Calculated properties

Si-terminated Ge(001)-(2×1), clean apart from the reaction site, with Si as the top atomic layer, reaction H* + H* → H2(g) (recombinative desorption) at the two atoms of one dimer (Si-H and Si-H), 2.56 nm² surface cell
functional: r²SCAN+rVV10
H-H distance at the transition state (a bond that the reaction forms): 0.97 Å
Si-H distance at the transition state (a bond that the reaction breaks, shorter of two): 1.67 Å
Si-H distance at the transition state (a bond that the reaction breaks, longer of two): 2.04 Å
lower bound on the transition state's imaginary frequency: 821 cm-1

methylated a-SiO$_2$ (SiOCH model) with 2.8 Si-CH$_3$ and 1.4 OH per nm², reaction O-H* + Si2H6 → O-SiH2(SiH3)* + H2, 1.45 nm² supercell
functional: r²SCAN+rVV10
remark: one patch of a glass that a learned potential made; the slab may have a lower form
H-H distance at the transition state (a bond that the reaction forms): 1.19 Å
Si-O distance at the transition state (a bond that the reaction forms): 1.88 Å
O-H distance at the transition state (a bond that the reaction breaks): 1.10 Å
Si-H distance at the transition state (a bond that the reaction breaks): 1.72 Å
lower bound on the transition state's imaginary frequency: 1088 cm-1
zero-point correction to the transition-state energy (relative to the separated reactants): -0.06 eV